Calculations on TaNbO2I4 in P1 with r²SCAN+D4 yield a K_0 of 33 GPa.
With r²SCAN+rVV10, we obtain for Au6Pd4Po4Te7 in C2/m, monoclinic a net spin moment of 0.00 μ_B/atom.
With r²SCAN+rVV10, we obtain for HgMg3S8 in R-3, rhombohedral a heat of formation of -0.86 eV/atom.
Calculations on FeB2O4 in I-4 with HSE06 yield a mean atomic volume of 8.5 A^3/atom.